First-principles data

RPBE on r²SCAN geometries run on Zr-site B in amorphous ZrB2, arithmetic mean over sites (remark: not checked against measurements; a learned potential made the glass; some hops differ from the host atom's; some hops don't start from their lowest state; sites were chosen for an easy hop of the host's atom) finished: binding energy to a neighbouring Zr vacancy (positive if they attract) = -0.12 eV, activation energy of the vacancy hop relative to Zr's own (barrier difference less binding) = -0.41 eV